Simulation summary

Compound, Space group, Theory, Result
LaCo2As2, I4/mmm, r2SCAN+SOC, magnetocrystalline anisotropy energy per unit volume 0.24 MJ/m³; magnetocrystalline anisotropy (MCA) 0.065 meV per magnetic atom; anisotropy field 2.3 T; magnetic hardness parameter 2.09; upper bound on (BH)_max 14 kJ/m³
monoclinic Fe2Ni8Rh, C2/m, r2SCAN+SOC, magnetocrystalline anisotropy energy per unit volume 0.20 MJ/m³; magnetocrystalline anisotropy (MCA) 0.016 meV per magnetic atom; anisotropy field 0.43 T; magnetic hardness parameter 0.42; upper bound on (BH)_max 263 kJ/m³
NiRu2Pt8, C2/m, r2SCAN+SOC, magnetocrystalline anisotropy energy per unit volume 0.30 MJ/m³; magnetocrystalline anisotropy (MCA) 0.10 meV per magnetic atom; anisotropy field 2.9 T; magnetic hardness parameter 2.35
tetragonal HfMnPd14, P4/mmm, r2SCAN+SOC, magnetocrystalline anisotropy energy per unit volume -0.017 MJ/m³; magnetocrystalline anisotropy (MCA) -0.025 meV per magnetic atom
cubic NbCoRhZn, F-43m, r2SCAN+SOC, magnetocrystalline anisotropy energy per unit volume -1.13 MJ/m³; magnetocrystalline anisotropy (MCA) -0.39 meV per magnetic atom
tetragonal Co3Pd5, P4/mmm, r2SCAN+SOC, magnetocrystalline anisotropy energy per unit volume 1.42 MJ/m³; magnetocrystalline anisotropy (MCA) 0.32 meV per magnetic atom; anisotropy field 4.3 T; magnetic hardness parameter 1.60; upper bound on (BH)_max 138 kJ/m³
trigonal AlCrF6, P-31c, r2SCAN+SOC, magnetocrystalline anisotropy energy per unit volume -0.10 MJ/m³; magnetocrystalline anisotropy (MCA) -0.055 meV per magnetic atom
rhombohedral Y2V2Co15, R-3m, r2SCAN+SOC, magnetocrystalline anisotropy energy per unit volume 0.43 MJ/m³; magnetocrystalline anisotropy (MCA) 0.044 meV per magnetic atom; anisotropy field 1.0 T; magnetic hardness parameter 0.68; upper bound on (BH)_max 235 kJ/m³
tetragonal FeIr4Ga3, P4/mmm, r2SCAN+SOC, magnetocrystalline anisotropy energy per unit volume 2.04 MJ/m³; magnetocrystalline anisotropy (MCA) 1.4 meV per magnetic atom; anisotropy field 10 T; magnetic hardness parameter 3.28; upper bound on (BH)_max 48 kJ/m³
tetragonal HfNi4, P4/mmm, r2SCAN+SOC, magnetocrystalline anisotropy energy per unit volume 0.47 MJ/m³; magnetocrystalline anisotropy (MCA) 0.35 meV per magnetic atom
rhombohedral MgFe3Rh4, R-3m, r2SCAN+SOC, magnetocrystalline anisotropy energy per unit volume 0.36 MJ/m³
hexagonal Zr2Fe3Si, P63/mmc, r2SCAN+SOC, magnetocrystalline anisotropy energy per unit volume -0.45 MJ/m³; magnetocrystalline anisotropy (MCA) -0.083 meV per magnetic atom